Simulation summary

r2SCAN meta-GGA gives a crystalline Mo3VN4 gate on amorphous ZrO2 (remark: a learned potential made the glass) a vacuum WF of the gate electrode with the dielectric removed of 3.484 eV and an unrelaxed W_sep of 2.177 J/m2.
r2SCAN meta-GGA gives a Co3Fe gate on amorphous Al2O3 (remark: a learned potential made the glass) a vacuum WF of the gate electrode with the dielectric removed of 4.265 eV and an unrelaxed W_sep of 1.753 J/m2.
r2SCAN meta-GGA predicts that a Ru3Pb gate on amorphous HfO2 (remark: a learned potential made the glass) has a vacuum WF of the gate electrode with the dielectric removed of 4.150 eV and an unrelaxed W_sep of 0.281 J/m2.
r2SCAN meta-GGA predicts that a crystalline OsPd gate on amorphous HfO2 (remark: a learned potential made the glass) has a vacuum WF of the gate electrode with the dielectric removed of 5.274 eV and an unrelaxed W_sep of 1.501 J/m2.